r2SCAN+D4 run on Bi2Sb2Se3 in R-3m, No. 166 finished: density ρ = 7.08 g/cm³, ΔE vs. competing phases = 9 meV/atom, electronic DOS g(E_F) = 0.02 per eV per atom
r²SCAN run on barium molybdenum technetium oxide Ba7Mo4Tc4O24 in P-43m, No. 215 finished: density ρ = 6.83 g/cm³, ΔE vs. competing phases = 68 meV/atom, E_coh = 5.82 eV/atom, electronic DOS g(E_F) = 0.16 per eV per atom
r2SCAN+rVV10 run on Ti2(CN2)N2 in Immm, No. 71 finished: density ρ = 3.16 g/cm³, ΔE vs. competing phases = 83 meV/atom, E_coh = 6.36 eV/atom
r²SCAN run on Fe3Te in P63/mmc finished: density ρ = 7.78 g/cm³, ΔE vs. competing phases = 227 meV/atom, E_coh = 3.91 eV/atom, electronic DOS g(E_F) = 0.12 per eV per atom
r2SCAN+U run on Fe2Ga2VO8 in C2/m finished: density ρ = 4.88 g/cm³, ΔE vs. competing phases = 24 meV/atom
r²SCAN run on ordered FeGe0.2Si0.8 in P2_12_12_1, No. 19 finished: density ρ = 6.84 g/cm³, ΔE vs. competing phases = 54 meV/atom, electronic DOS g(E_F) = 0.41 per eV per atom
r2SCAN+rVV10 run on TiTa3N6 in P21/c finished: density ρ = 10.50 g/cm³, ΔE vs. competing phases = 37 meV/atom, E_coh = 7.29 eV/atom, electronic DOS g(E_F) = 0.14 per eV per atom
r2SCAN+rVV10 run on B4CN4 in P3m1, No. 156 finished: density ρ = 3.51 g/cm³, ΔE vs. competing phases = 73 meV/atom, E_coh = 6.95 eV/atom
r2SCAN+U run on strontium yttrium gallium oxide Sr2YGaO5 in Cc, No. 9 finished: density ρ = 5.57 g/cm³
r2SCAN+U run on yttrium gallium oxide Y3GaO6 in Pm, No. 6, no spin finished: density ρ = 5.59 g/cm³
r2SCAN+U run on Mn2V3O8 in P63 finished: density ρ = 4.49 g/cm³, ΔE vs. competing phases = 38 meV/atom
r2SCAN+rVV10 run on CBi2 in Pc, No. 7 finished: density ρ = 9.09 g/cm³, ΔE vs. competing phases = 29 meV/atom, E_coh = 4.24 eV/atom, electronic DOS g(E_F) = 0.08 per eV per atom
r2SCAN+rVV10 run on molybdenum selenide MoSe3 in C2, No. 5 finished: density ρ = 5.80 g/cm³, ΔE vs. competing phases = 26 meV/atom, E_coh = 4.07 eV/atom
r2SCAN+U run on strontium nickel oxide Sr3NiO5 in I4/mmm, No. 139 finished: density ρ = 4.38 g/cm³, ΔE vs. competing phases = 215 meV/atom
r2SCAN+U run on IrVO3 in P21 finished: density ρ = 9.04 g/cm³, ΔE vs. competing phases = 100 meV/atom, electronic DOS g(E_F) = 0.25 per eV per atom
r2SCAN+rVV10 run on calcium thorium telluride Ca2ThTe4 in Cmmm, No. 65 finished: density ρ = 5.37 g/cm³, E_coh = 4.64 eV/atom